## reaction of Si(OH)$_{3}$(OB(OH)$_{2}$) with H$_{2}$O$_{2}$ in water to form B(OH)$_{2}$(OOH) and Si(OH)$_{4}$, pure water as a continuum only, non-dissociated solutes at 1 mol/L
ωB97M-V/C-PCM//B3LYP-D4 results
remark: checked against only a few measurements
reaction free energy at 25 °C: 6.3 kJ/mol

## zinc-blende SiGe in F-43m, interstitial O, an ordered alloy, charge 0, atom: Si with 1 O at 1.61 Å and 3 Ge at 2.37 to 2.38 Å, 1.6 Å from the defect
PBEsol ΔSCF on r2SCAN geometries results
remark: such values missed their lab check; one k-point can split like atoms by about 0.3 eV; the frozen core may make Si's shifts 10 to 20% too large
change in silicon 2p binding energy from its perfect-crystal value: 0.30 eV

## c-BN, interstitial zinc (Zn$_{\mathrm{i}}$), charge state +2, free-carrier scattering neglected
r2SCAN + T-matrix and Boltzmann transport results
remark: this method missed its lab check on dopants that give free carriers; the defect's scattering is probably a little low
κ$_{ph}$ (T = 300 K, n$_{def}$ = 1 × 10¹⁷ cm⁻³): 809 W/mK
lattice thermal conductivity at 300 K for a defect concentration of 1 × 10¹⁸ cm⁻³: 773 W/mK
κ$_{lat}$(300 K) at a defect concentration of 1×10¹⁹ cm⁻³: 594 W/mK
κ$_{ph}$ (T = 300 K, N$_{def}$ = 1 × 10²⁰ cm⁻³): 249 W/mK

## InGaZnO$_{4}$ (amorphous, quench rate = 3 K/ps), In atom (with a share of the trapped electrons; neighbours O at 2.13, 2.15, 2.18 and 2.53 Å; nearest metal In at 2.82 Å; 3.31 Å from the defect) at interstitial H (charge -1; as a hydroxyl; nearest metals In at 2.3 Å, Ga at 2.5 Å, In at 2.5 Å, Ga at 2.8 Å and Zn at 3.0 Å)
LAK ΔSCF on r2SCAN geometries results
remark: not checked against measurements; a learned potential made the glass; metals trap two of the electrons, and in HSE06 such forms are almost never as stable as charge +1; without the cell's charged background, about 0.2 eV higher per unit of positive charge
indium 3d core-level binding energy minus its mean value in the film without defects: -0.59 eV

## single Mo adatom on 1.5% biaxially tensile-strained Cu(100)
RPBE results
remark: the same calculation in r2SCAN+rVV10 missed its lab check on metal adatoms
E$_{ad}$, free-atom reference (negative for exothermic adsorption): -2.209 eV

## bare Ru(0001), band of the twist of NH2 bonded to N and Ru (mixed with the rock of NH2 bonded to N and Ru; one mode per cell) at the reacting site after the step N2H4 → NHNH2* + H* (N2H4 dissociates at a bond to H), 1.0 nm² cell
r2SCAN+rVV10 results
remark: the product may have lower forms
portion of the band attributable to the stated motion: 69 %

## electron-attachment-induced cleavage of vapor-phase CF$_{3}$CF$_{2}$CH$_{3}$ into neutral CF$_{3}$CF$_{2}$CH$_{2}$ and the atomic hydrogen anion, parent molecule: 1,1,1,2,2-pentafluoropropane
PBE0-D3(BJ)//ωB97X-D3(BJ) results
remark: not checked against measurements
thermochemical onset at 0 K: 3.74 eV

## atomic H adsorbed on bare InAs(110), coverage 0.64 per nm²
r2SCAN+rVV10 results
length of the shortest adsorbate-to-surface H-As bond: 1.51 Å

## zinc-blende SiC (3C, F-43m) containing 7.6×10²⁰ As atoms/cm³ in place of 1.56% of the C atoms, periodic neutral impurities, r2SCAN lattice of the undoped host, spin-orbit coupling neglected
LAK on r2SCAN geometries results
remark: the same calculation in HSE06 missed its lab check; the Fermi level is uncertain
Fermi energy referenced to the VBM: 2.384 eV

## adsorbed Mo cluster of size n = 6 on an isolated MoS$_{2}$ monolayer with a 1/16 fraction of S vacancies in its top S plane, lowest-energy isomer identified, without surface reaction
rev-vdW-DF2 results
remark: the same calculation in r2SCAN+rVV10 missed its lab check; each separated part has a vacancy of its own
energy per atom to break the cluster up completely into isolated adatoms on the surface: 0.45 eV
dissociation energy for loss of one atom as an isolated adatom: 0.42 eV

## Si(100)-(2×1):OH,H with one OH and one H per dimer and the OH groups aligned along one side of the row, reaction O-H* + SiMe3(NMe2) → O-SiMe3* + HNMe2 (first ligand exchange), surface supercell of 1.18 nm²
HSE06-D3(BJ)//r2SCAN+rVV10 results
remark: not checked against measurements
binding energy before reaction (negative if bound): -0.85 eV
ΔE$_{rxn}$ from the separated reactants to the separated products: -1.04 eV
energy change from separated reactants to products still adsorbed on the surface: -1.36 eV
desorption energy of the gaseous product: 0.33 eV

## Ir(111) with a quarter monolayer of O adsorbed at fcc hollows in a (2×2) pattern, surface O atom (bonded to Ir, and to C of the adsorbate; 0.8 Å above the adsorbate-free surface's top heavy atom) beside intact adsorbed CF3COOH, adsorbed at an areal density of 0.98/nm²
r2SCAN ΔSCF on r2SCAN+rVV10 geometries results
remark: its lab check passed, but had no case like this; at best metastable, as a reacted form is lower; a bond of the surface opens
binding energy E$_{b}$ of the oxygen 1s level with respect to the Fermi energy after calibration to one experimental line: 530.31 eV